Computed values

Calculations on the Cs-Ba-Hg-Bi compound CsBaHgBi (F$\bar{4}$3m) with PBEsol (remark: doubtful) yield a static dielectric constant κ of 33.2.